Simulation summary

Q: What does r2SCAN on HSE06 geometries give for an Au-for-Ga substitution in wurtzite gallium(III) nitride (charge 0, spin 1, about Cs symmetry, nucleus: Ga with 4 N at 1.93 to 1.96 Å, 3.12 Å from the atom with the most spin, mean of 2 alike) (remark: the ground state is unsure)?
A: The ⁶⁹Ga quadrupolar coupling constant CQ is 5.96 MHz and the spin-up minus spin-down electron count in the atom's Voronoi cell is 0.004 electrons.